DFT results

| formula | symmetry | functional | shear modulus [GPa] | Young's modulus [GPa] |
|---|---|---|---|---|
| ZrLaN2 | R-3m, #166 | r2SCAN meta-GGA | 117 | 292 |